Calculated properties

crystal	symmetry	theory	maximum atomic magnetic moment μ_max [μ_B]	saturation magnetic polarisation Js [T]	energy gain of the FM state over the most stable alternative spin configuration [meV per magnetic atom]
rhombohedral Mo2Cs3F9	R3m, #160	r2SCAN meta-GGA	1.10	0.00	-223
monoclinic FeCaO2Cl	C2/m, #12	r2SCAN meta-GGA	3.67	0.00	-177